Calculated properties

Compound; Case; Theory; Remark; Result
gas-phase formation of MoCl₂I₃ and HCl from MoCl₃I₂ and HI by protonolysis; -; ωB97M-V//ωB97X-D3(BJ); this method missed its lab check on activation energies; ΔH‡(298 K) relative to separated reactants on the doublet surface 35.1 kJ/mol
gas-phase formation of Hf(CH₃O)₃I and CH₃OH from Hf(CH₃O)₄ and HI by protonolysis; -; r2SCAN-D4//ωB97X-D3(BJ); the same calculation in ωB97M-V missed its lab check on activation energies; enthalpy barrier at 298 K with respect to the free reactants on the singlet potential energy surface -21.0 kJ/mol
gas-phase protolysis Ir(EtCp)(CO)2 + HCOOH → Ir(HCOO)(CO)2 + EtCpH; EtCpH: 1-ethylcyclopentadiene; ωB97M-V//ωB97X-D3(BJ); "this method missed its lab check on activation energies; part of the path wasn't followed, so the barrier may be higher"; enthalpy barrier at 298 K with respect to the free reactants on the singlet potential energy surface 98.2 kJ/mol
gas-phase ligand exchange between Co(TMEDA)Cl₂ and SiH₂Cl₂ to give CoH(TMEDA)Cl and SiHCl₃; tmeda: tetramethylethylenediamine; r2SCAN-D4//ωB97X-D3(BJ); "not checked against measurements; the saddle lies below the separated products"; activation enthalpy ΔH‡ at 298 K (quartet pathway, relative to isolated reactants) 58.9 kJ/mol
exchange reaction MoO₂F₂(g) + SiH₂I₂(g) → MoO₂FI(g) + SiH₂FI(g); -; CCSD(T)//ωB97X-D3(BJ); "not checked against measurements; its basis overbinds saddles with such heavy atoms, so the barrier is probably too low"; enthalpy barrier at 298 K with respect to the free reactants on the singlet potential energy surface 28.0 kJ/mol
gas-phase formation of Si(OH)₄ and HCl from SiCl(OH)₃ and H₂O by protonolysis; -; ωB97M-V//ωB97X-D3(BJ); "this method missed its lab check on activation energies; part of the path wasn't followed, so the barrier may be higher"; enthalpy barrier at 298 K with respect to the free reactants on the singlet potential energy surface 45.9 kJ/mol
the gas-phase protolysis WOF4 + CH3CH2OH → WO(CH3CH2O)F3 + HF; -; PBE0-D3(BJ)//ωB97X-D3(BJ); "the same calculation in ωB97M-V missed its lab check on activation energies; the saddle lies below the separated products"; enthalpy barrier at 298 K with respect to the free reactants on the singlet potential energy surface -7.6 kJ/mol
the gas-phase ligand exchange ReF6 + Al(C2H5)3 → Re(C2H5)F5 + Al(C2H5)2F; -; ωB97M-V//ωB97X-D3(BJ); "not checked against measurements; strong spin-orbit coupling is left out"; ΔH‡(298 K) relative to separated reactants on the doublet surface 12.4 kJ/mol
exchange reaction AlH(CH₃)₂(g) + SiH₄(g) → AlH₂(CH₃)(g) + SiH₃CH₃(g); -; CCSD(T)//ωB97X-D3(BJ); not checked against measurements; enthalpy barrier at 298 K with respect to the free reactants on the singlet potential energy surface 93.9 kJ/mol
gas-phase silylation Ni(Me-amd)2 + SiH4 → Ni(Me-amd)(SiH3) + HMe-amd; HMe-amd: N,N'-dimethylacetamidine, Me-amd: N,N'-dimethylacetamidinate; ωB97M-V//ωB97X-D3(BJ); "not checked against measurements; the saddle lies below the separated products; part of the path wasn't followed, so the barrier may be higher"; enthalpy barrier at 298 K with respect to the free reactants on the singlet potential energy surface 76.2 kJ/mol
gas-phase ligand exchange Rh(hfac)(CO)2 + SiH(CH3)3 → RhH(CO)2 + Si(CH3)3(OC(CF3)(CHC(CF3)(O))); hfac: hexafluoroacetylacetonate; ωB97M-V//ωB97X-D3(BJ); not checked against measurements; enthalpy barrier at 298 K with respect to the free reactants on the singlet potential energy surface 88.9 kJ/mol
gas-phase oxidative addition of CH₃CH₂I to Mo(C₆H₆)(CO)₂ to form Mo(C₂H₅)(C₆H₆)I(CO)₂; -; ωB97M-V//ωB97X-D3(BJ); "this method missed its lab check on activation energies; backside and radical paths weren't searched"; enthalpy barrier at 298 K with respect to the free reactants on the singlet potential energy surface 27.6 kJ/mol